{"formula": "BiSb2As", "sg": "P4mm", "xc": "r2SCAN+rVV10", "a-axis plasma energy ħω_p [eV]": 2.80, "plasma frequency ωp along b [eV]": 2.80, "plasma frequency for light polarized along c [eV]": 0.85, "maximum directional plasma frequency ωp,max [eV]": 2.80}
{"formula": "CsSrLaNi₆P₆", "sg": "P4/nmm", "xc": "r²SCAN", "a-axis plasma energy ħω_p [eV]": 4.94, "plasma frequency ωp along b [eV]": 4.94, "plasma frequency for light polarized along c [eV]": 0.26, "intermediate plasma frequency ωp normalized to the smallest ωp": 16.5}
{"formula": "K₄Pt", "sg": "R3̄m", "xc": "r2SCAN+rVV10", "a-axis plasma energy ħω_p [eV]": 2.04, "plasma frequency ωp along b [eV]": 2.04, "plasma frequency for light polarized along c [eV]": 1.70, "maximum directional plasma frequency ωp,max [eV]": 2.04}
{"formula": "Y₄SbTe₃", "sg": "Pm3̄m", "xc": "r2SCAN+rVV10", "a-axis plasma energy ħω_p [eV]": 4.97, "plasma frequency ωp along b [eV]": 4.97, "plasma frequency for light polarized along c [eV]": 4.97, "maximum directional plasma frequency ωp,max [eV]": 4.97}